Calculated properties

| Formula | Space group | System | Theory | Remark | Result |
|---|---|---|---|---|---|
| ScCuAl4Ge2 | R-3m | +2.4% shear strain between [0001] and [11-20] | AM05 | - | electronic DOS in a window of about ±0.2 eV centered on the Fermi energy 0.196 states/eV per atom |
| Ti$_{2}$ZrN$_{3}$ | I4/mmm | uniaxial strain ∥ [110]: -0.75% | HSE06 | - | computed electronic band gap 0.0 eV |
| Al$_{5}$Ni$_{4}$Ti | P4/mmm | - | TM | doubtful: it includes the strain energy of another functional's geometry | heat of formation -0.6 eV/atom |
| LaPd4Al3 | R-3m | - | HSE06 | - | electronic DOS in a window of about ±0.2 eV centered on the Fermi energy 0.380 states/eV per atom |
| GaScY$_{2}$O$_{6}$ | R$\bar{3}$ | with the lattice vectors of Y$_{2}$ScAlO$_{6}$ | B1WC | - | computed lowest direct band-gap energy E$_{dir}$ 6.120 eV; median optical transition energy 10.15 eV |
| Ti3TaCo4Cu4 | Pmm2 | - | PBEsol | - | electronic DOS in a window of about ±0.4 eV centered on the Fermi energy 0.972 states/eV per atom |
| BiAgCs$_{2}$Cl$_{6}$ | I4/mmm | - | PBEsol | - | unit-cell parameter a 7.546 angstrom; c lattice constant 10.66 angstrom; crystal density 4.354 g/cm³; average nearest-neighbor distance 2.871 angstrom |
| B19 TiPt | Pmma | +2% biaxial strain in the (100) plane | PBEsol+DMFT | - | computed electronic band gap 0.0 eV |